Calculated properties

formula; symmetry; theory; formation enthalpy [eV atom⁻¹]
tetragonal Bi₂O₂Te; I4/mmm; r2SCAN+rVV10; -1.02
monoclinic Br₄SrTe₂Y₂; C2/m; r²SCAN; -2.04
BaAgAu; P-6m2; r²SCAN; -0.58
triclinic C₄H₂N₂S₂; P-1; HSE06+D3; 0.18
cubic CFLa₂; Fd-3m; r²SCAN; -1.67
ZnSnSb2; I-42d; r²SCAN; -0.11
tetragonal IrTi₂; I4/mmm; r²SCAN; -0.78
monoclinic Ag₂HgI₄; P2₁/m; r²SCAN; -0.29